Within DFT-HSE06, an O vacancy with added N near the interface of amorphous HfO2 on amorphous In3GaZn2O8 (6.4 Å into the amorphous In3GaZn2O8 from interface 1) (remark: one site in one model; includes a wider rearrangement of the stack; this method missed its lab check) is found to have a thermodynamic transition level ε(+3/+2) relative to the valence band maximum of amorphous In3GaZn2O8 of 1.14 eV.
a V_O + NH complex near the a-Al2O3/a-In3GaZn2O8 interface (0.4 Å from interface 1 on the amorphous In3GaZn2O8 side) was studied in HISS (remark: one site in one model; includes a wider rearrangement of the stack; the same calculation in HSE06 missed its lab check), where its thermodynamic transition level ε(+3/0) relative to the valence band maximum of amorphous In3GaZn2O8 equals 2.14 eV.